We ran DFT-PBEsol on D1a WNi$_4$ (remark: not checked against measurements) and found that its e-ph coupling constant is 0.214, its λ$_{tr}$ along the a axis is 0.256, its transport electron-phonon coupling constant λ$_{tr}$ along c is 0.264 and its Allen-Dynes logarithmic average phonon frequency is 21.9 meV.